{"compound": "Cl_i at the Si0.5Ge0.5/Ge(001) heterointerface", "system": "areal density 0.78 × 10¹⁴ cm⁻²", "method": "DFT-r2SCAN", "remark": "the alloy is an ordered stand-in", "segregation energy (from the interior of Ge) [eV]": -0.22, "segregation energy (from the interior of Si0.5Ge0.5) [eV]": 0.14}
{"compound": "TiSi(110)/CaHCl(001) interface", "method": "r2SCAN+rVV10 with HSE06 band edges", "remark": "this method failed a lab check: a barrier's change between two metals on one substrate", "electron barrier [eV]": 1.48, "hole barrier [eV]": 3.44}
{"compound": "HfO2–Pd3Y interface", "method": "DFT-r2SCAN", "remark": "a learned potential made the glass; this method failed a lab check: effective work function on HfO₂", "effective work function [eV]": 3.876}
{"compound": "HfSiO4–Mo3Ni interface", "method": "DFT-r2SCAN", "remark": "a learned potential made the glass; this method failed a lab check: effective work function on HfO₂", "effective work function [eV]": 4.363}